Calculated properties

Formula & Space group & Theory & Remark & Energy relative to the composition-weighted average of Na3ScCl6 and Ag3ScCl6 in their R-3 forms [meV per atom] \\
\hline
NaAg2ScCl6 & R-3, #148 & HSE & doubtful: it includes the strain energy of another functional's geometry & -5.176 \\